| Compound | System | Functional | Remark | Result |
|---|---|---|---|---|
| methylated amorphous SiO2 (a model of SiOCH), with 2.8 Si-CH3 and 1.4 OH per nm² | tris(dimethylamino)silane adsorbed, 1.45 nm² cell, gas at 10 Pa | transition-state theory on ωB97M-V//r2SCAN+rVV10 | not checked against measurements; one patch of a glass that a learned potential made; the slab may have a lower form | lg θeq for molecular adsorption at 250 °C, with no reactions considered -6.8 |
| amorphous Si3N4 with 4.3 NH2 and 4.3 NH per nm², carrying the product of N-H* + Ru(C6H6)(chd) → N-Ru(C6H6)(chd·H)* | H2 adsorbed, 1.16 nm² cell, gas at 10 Pa | transition-state theory on ωB97M-V//r2SCAN+rVV10 | not checked against measurements; one patch of a glass that a learned potential made; the precursor's own reaction is doubtful; the slab has a lower form | lg θeq for molecular adsorption at 250 °C, with no reactions considered -7.4 |
| Ru(0001) (clean surface) | RuO4 adsorbed on a full inhibitor layer of hexanethiol (bound by HexSH → C6H13S* + ½ H2; 5.7 per nm²), less one molecule per cell,, 1.57 nm² cell, gas at 10 Pa | transition-state theory on optB88-vdW//r2SCAN+rVV10 | not checked against measurements; with estimated vibrations | lg θeq for molecular adsorption at 250 °C, with no reactions considered 0.0 |
| W(110) (clean surface) | trichloro(cyclopentadienyl)hafnium adsorbed on a full inhibitor layer of bis(dimethylamino)dimethylsilane (bound by SiMe2(NMe2)2 → SiC4H12N* + C2H6N*; 1.3 per nm²), 1.48 nm² cell, gas at 10 Pa | transition-state theory on rev-vdW-DF2//r2SCAN+rVV10 | not checked against measurements; with estimated vibrations | lg θeq for molecular adsorption at 250 °C, with no reactions considered -10.2 |
| amorphous Al2O3 with 7.2 OH per nm² | Mo(CO)6 adsorbed on a full inhibitor layer of acetic acid (bound by AcOH + OH* → C2H3O2* + H2O; 5.4 per nm²), less one molecule per cell,, 1.11 nm² cell, gas at 10 Pa | transition-state theory on ωB97M-V//r2SCAN+rVV10 | not checked against measurements; one patch of a glass that a learned potential made; the reference layer relaxed to a lower form; the slab has a lower form; with estimated vibrations | lg θeq for molecular adsorption at 250 °C, with no reactions considered -5.7 |
| clean TiN(100) | MoCl5 adsorbed on a full inhibitor layer of butylphosphonic acid (bound by BuPO3H2 → PC4H10O3* + ½ H2; 5.6 per nm²), less one molecule per cell,, 1.78 nm² cell, gas at 10 Pa | transition-state theory on r2SCAN+rVV10 | not checked against measurements; each molecule is taken to wait as the bound ion; the adsorbed precursor is ionized, so this holds only at about one per cell; with estimated vibrations | lg θeq for molecular adsorption at 400 °C, with no reactions considered -0.9 |